{"compound": "free-standing (011) slab of monoclinic (P21/c) ZrO2 with 8 cation layers", "system": "surface cell: 1 × 2, adsorbates: none", "method": "r²SCAN+rVV10", "remark": "not checked against measurements", "d_1,2 (cation layers numbered from the surface, mean of both surfaces) [Å]": 1.287, "d_2,3 (cation layers numbered from the surface, mean of both surfaces) [Å]": 2.274, "d_3,4 (cation layers numbered from the surface, mean of both surfaces) [Å]": 1.498, "d_4,5 (cation layers numbered from the surface, mean of both surfaces) [Å]": 2.185}
{"compound": "antipolar o-HfO2 (100) film (Pbca, freestanding, 6 cation layers thick)", "system": "atomic oxygen chemisorbed as peroxide, 1 per side in each 26 Å² surface cell, axes of the 10.0 × 5.2 × 5.0 Å cell", "method": "r²SCAN+rVV10", "remark": "not checked against measurements", "d_1,2 (cation layers numbered from the surface, mean of both surfaces) [Å]": 2.551, "d_2,3 (cation layers numbered from the surface, mean of both surfaces) [Å]": 2.679, "d_3,4 (cation layers numbered from the surface, mean of both surfaces) [Å]": 2.310}
{"compound": "Pca2_1 Hf0.5Zr0.5O2 (101) slab in vacuum (8 cation layers)", "system": "polar axis: c, cation order: alternating Hf/Zr planes, biaxial strain: +3%, adsorbates: none", "method": "r²SCAN+rVV10", "remark": "not checked against measurements; it may have no barrier to the lower form; only metastable", "cation layer 1–2 spacing (numbering from the +P face) [Å]": 1.242, "cation layer 2–3 spacing (numbering from the +P face) [Å]": 2.067, "cation layer 3–4 spacing (numbering from the +P face) [Å]": 1.630, "cation layer 4–5 spacing (numbering from the +P face) [Å]": 1.810, "cation layer 5–6 spacing (numbering from the +P face) [Å]": 1.745, "cation layer 6–7 spacing (numbering from the +P face) [Å]": 1.774}